When CaHBr (P4/nmm) is measured, the density is 3.38 g/cm³ (PbClF type, 298 K). According to r²SCAN+rVV10, CaHBr [P4/nmm] has a ρ_calc of 3.47 g/cm³ and an energy above the convex hull of competing phases of -42 meV atom⁻¹.

According to r²SCAN+rVV10, Li2SnF6 [P-31m] has a ρ_calc of 4.35 g/cm³, an energy above the convex hull of competing phases of -83 meV atom⁻¹ and a cohesive energy per atom of 4.34 eV atom⁻¹.

At the HSE06 with PBEsol spin-orbit shift level, WSe2, doped with 10^20.51 cm⁻³ Nb, grown at 1100 °C with anion share 0.55 shows an EA − EV of 0.139 eV.

According to DFT-r2SCAN, MgPdSm [P-62m, no. 189] (remark: 4f moments left out) has a net spin moment of 0.00 Bohr magnetons per atom.

According to DFT-r2SCAN, Pd2B [Pnnm] has a net spin moment of 0.00 Bohr magnetons per atom.

According to r²SCAN+rVV10, ClLiO3 [C2/m, no. 12] has a mean atomic volume of 13.9 Å^3/atom.

According to DFT-r2SCAN, B12Mg3V5 [P-6m2, no. 187] has a ρ_calc of 4.07 g/cm³, an energy above the convex hull of competing phases of 25 meV atom⁻¹, a cohesive energy per atom of 5.73 eV atom⁻¹ and a DOS(EF) of 0.37 per eV per atom.

At the r²SCAN+rVV10 level, Cu3ITe [P2_13, no. 198] shows a formation enthalpy of 0.04 eV atom⁻¹.

According to G₀W₀@r²SCAN, before the exciton, CdCl2 [P-3m1, no. 164] has a calculated G0W0 band gap without excitonic effects of 5.97 eV.

According to DFT-PBE, AuBaSi [P6_3/mmc, no. 194] has a ρ_calc of 7.30 g/cm³, an energy above the convex hull of competing phases of 43 meV atom⁻¹, a cohesive energy per atom of 3.76 eV atom⁻¹ and a DOS(EF) of 0.75 per eV per atom.

According to DFT-r2SCAN, α-HO2Sc has a net spin moment of 0.00 Bohr magnetons per atom.

At the VASP (HSE06, coarse mesh) level, GaIn3Sb4 at −1.5% strain shows a common logarithm of the Auger coefficient for the direct eeh process of -26.58 cm⁶/s, a common logarithm of the Auger coefficient for the direct ehh process of -26.25 cm⁶/s and a height of the lowest X or L valley of 0.201 eV.

According to r²SCAN+rVV10, NaY2Ru [Fm-3m] has a net spin moment of 0.00 Bohr magnetons per atom.

At the DFT code (r²SCAN) level, lithium-doped ZnO with a dopant concentration of 10^15 cm⁻³, annealed at 1025 °C after growth at 1100 °C, an anion share of 0.75 and a hydrogen partial pressure of 10^0 bar (remark: hydrogen from H2 or its compound with the anion, whichever gives it the lower chemical potential) shows a Fermi energy at 300 K of 0.294 eV and a decimal logarithm of the solubility in atoms per cubic centimetre of 20.81.

At the DFT-HSE06 level, Li4Se4Sn [Pnma, no. 62] shows a calculated electronic band gap of 2.59 eV.

According to DFT-r2SCAN, Ba2CuSi [Cmcm, no. 63] has a mean atomic volume of 28.3 Å^3/atom.

At the DFT-HSE06 level, BiO8P2Tl [C2/m, no. 12] shows a calculated electronic band gap of 3.77 eV.

According to band alignment in G0W0 (on r²SCAN's bands), a (001)-oriented BiLiO3 surface [C2/m, no. 12] has a G0W0 ionization potential of 8.09 eV and a G0W0 electron affinity of 5.27 eV.

According to DFT-r2SCAN, InLi3Rb2S4 [P4_2/nnm, no. 134] has a mean atomic volume of 23.5 Å^3/atom.

According to DFT-PBE, a (10-10)-oriented IrLaRu3Y surface [P-3m1, no. 164] has a WF of 2.90 eV.

According to DFT-r2SCAN, Ag3VS4 [I-42m] has a net spin moment of 0.00 Bohr magnetons per atom.

At the r²SCAN+rVV10 level, a (010)-oriented IrY surface [Cmcm, no. 63] shows a γ_surf of 1.38 J/m2.

According to DFT-r2SCAN, germanium in the (001) face of silicon at −4 percent strain with the bromine chemical potential set to Δμ = −0.3 eV has a specific surface energy of 0.676 J/m2, an average of the surface stress of -0.00806 N/m, a distance to the nearest boundary in the phase diagram of 0.64 eV and a segregation energy E_seg of -0.0258 eV.

According to DFT-r2SCAN, Ag2CdIn2S5 [P2_1, no. 4] has an electronic dielectric permittivity εel (r2SCAN meta-GGA) of 6.28.

At the DFT-r2SCAN level, B4Cr2V [Immm, no. 71] shows a mean atomic volume of 8.2 Å^3/atom.

According to r²SCAN+rVV10, YAlF6 [R-3] has a calculated electronic band gap of 8.69 eV.

At the r²SCAN+rVV10 level, KLiPt [P4/nmm, no. 129] shows a formation enthalpy of -0.15 eV atom⁻¹.

According to DFT-r2SCAN, W2CO2 [P-6m2] has a mean atomic volume of 11.6 Å^3/atom.

According to our DFT code (r²SCAN), ZnTe containing 10^19 P atoms/cm³, grown at 800 °C and anion richness 0.35 (0 = anion-poor, 1 = anion-rich) (remark: an upper limit) has a compensating charge density (log10 of the value in cm⁻³) of 12.

At the HSE (33% exact exchange) defect energies in mass action level, GaAs containing 10^19.55 Zn atoms/cm³, grown at 875 °C and anion richness 0.45 (0 = anion-poor, 1 = anion-rich) shows a log₁₀ of the hole density in cm⁻³ of 19.55, a compensating charge density (log10 of the value in cm⁻³) of 15.85 and a dopant supersaturation of -0.227 eV.

At the DFT-r2SCAN level, MgZn5N4 [C2] shows a mean atomic volume of 11.3 Å^3/atom.

At the DFT code (r²SCAN) level, GaP–GaAs mixed crystal with 28% GaAs and Be impurities at a density of 10^17.18 cm⁻³ (growth conditions: 900 °C, anion share 0) shows a log₁₀ of the hole density in cm⁻³ of 17.15, an EA − EV of 0.0339 eV and a dopant supersaturation of -0.919 eV.